DFT results

r²SCAN gives Mg2InSbO6 (space group R3) an ion-clamped dielectric constant (r²SCAN) of 3.71. r²SCAN+rVV10 predicts that Ba(OH)Cl (space group P63mc) has a density of 3.65 g/cm^3 and an atomization energy per atom of 4.56 eV per atom.